CaNiSi$_{2}$ (P6$_{3}$/mmc, #194); PBEsol; intrinsic resistivity at 300 K 14.9 μΩ·cm
MgRhSi (P$\bar{6}$2m, #189), at the lattice parameters of MgRhGa; PBEsol; intrinsic resistivity at 300 K 47.0 μΩ·cm